First-principles data

Task: estimate the RPA@PBEsol result for CoRuV2 (P4/mmm) (remark: doubtful: it includes the strain energy of another functional's geometry).
Answer: energy of mixing from VRu and VCo in the Pm-3m structure -8.768 meV/atom